| Crystal | Space group | System | Theory | Remark | Result |
|---|---|---|---|---|---|
| Y₄ZnSe₃ | No. 221 | - | DFT (r2SCAN) | - | calculated ε(lowest unoccupied) − ε(highest occupied) 0.000 eV |
| CsSrSbBr6 | P312 | neutral Br vacancy, 27-atom cell | DFT (PBEsol) | - | calculated ε(lowest unoccupied) − ε(highest occupied) 0.761 eV |
| ordered Cd₀.₃₇₅Zn₀.₆₂₅O | No. 156 | point defect Ni(Zn) (site 5 of 5), 1 in 15 | vdW-DF-cx | doubtful: the moment doesn't fit the electron count, so bands are partly filled on this k-mesh | calculated ε(lowest unoccupied) − ε(highest occupied) 0.000 eV |
| chalcopyrite CuBS₂ | - | point defect Pd(Cu), 1 in 8 | hybrid DFT (HSE06) | - | calculated ε(lowest unoccupied) − ε(highest occupied) 1.202 eV; total magnetization of the cell 1 μB; highest spin moment of any atom 0.546 μB |
| rutile NiF₂ | No. 136 | point defect Cu(Ni), 1 in 8 | hybrid DFT (HSE06) | - | calculated ε(lowest unoccupied) − ε(highest occupied) 3.892 eV; total magnetization of the cell 1 μB; highest spin moment of any atom 1.792 μB |
| InSbCl6 | P312 | neutral Cl interstitial, 24-atom cell | HISS | - | calculated ε(lowest unoccupied) − ε(highest occupied) 1.982 eV; total magnetization of the cell 1 μB; highest spin moment of any atom 0.514 μB |
| Ga₇BAs₄Sb₄ | No. 38 | - | DFT (PBEsol) | - | calculated ε(lowest unoccupied) − ε(highest occupied) 0.000 eV |
| Cu₃PS₄ | No. 31 | point defect Hf(Cu) (site 1 of 2), 1 in 12 | DD-r2SCANH | - | calculated ε(lowest unoccupied) − ε(highest occupied) 0.475 eV; total magnetization of the cell 0.998 μB; highest spin moment of any atom 0.224 μB |
| In₂GaN₃ | No. 115 | point defect Zn(In) (site 3 of 3), 1 in 16 | BEEF-vdW | - | calculated ε(lowest unoccupied) − ε(highest occupied) 0.000 eV |
| rutile MgF2 | P42/mnm | O substituting for F, under -1% of biaxial strain in the (001) plane, 1 in 16 | HSE06@PBE | - | calculated ε(lowest unoccupied) − ε(highest occupied) 4.310 eV; total magnetization of the cell 1 μB; highest spin moment of any atom 0.510 μB |
| RaB₂SnO₆ | No. 148 | point defect Bᵢ×, 40-atom cell | DFT (PBEsol) | doubtful: the cell's symmetry or starting geometry may have kept it from a lower structure | calculated ε(lowest unoccupied) − ε(highest occupied) 0.000 eV |
| tungstenite (WS₂) | No. 194 | point defect Mn(W), 1 in 8 | r2SCAN+rVV10 | - | calculated ε(lowest unoccupied) − ε(highest occupied) 0.000 eV |